[LDA] CaCoNiPb2 in P42/mmc: density of states within about 0.2 eV of the Fermi energy = 0.789 states/eV per atom, electron spin polarization in an energy window around EF = -19.21 %, largest single-site spin moment (m_max) = 1.015 Bohr magnetons
[r²SCAN+rVV10] Hf3Ti3CoSeS in P-6: volume per atom = 16.2 Å3/atom
[HSE06] scheelite ZrGeO4, -1% isotropic strain within the (001) plane (remark: doubtful): hole eff. mass (directional harmonic avg.) = 1.415 m0
[HSE06+D3] As2Se3 in C2/m: electron effective mass m* = 0.16 m0 [measured: As2Se3 (phase not stated): electron mass = 0.36 m_e]